1. ordered KNa₀.₅Li₀.₅Te (P-4m2): r2SCAN meta-GGA atomic volume 32.7 Å³ per atom